MS1 gives InAl₅As₅Sb [Cm, no. 8] a computed VBM–CBM gap of 1.42 eV.
DFT-r2SCAN predicts that rock-salt SrO (+2% biaxial strain parallel to (110)) has an electron band mass of 0.52 m_e. In experiments on unstrained SrO (Fm-3m), the electron mass is 0.77 m_e (polaron, Hall mobility).
DFT-HSE06 gives chalcopyrite CuBSe₂ (external pressure of 3 GPa) an electron band mass of 0.38 m_e.
MGGAC predicts that K₂TlPO₄ [Imm2, no. 44] has a computed VBM–CBM gap of 4.39 eV.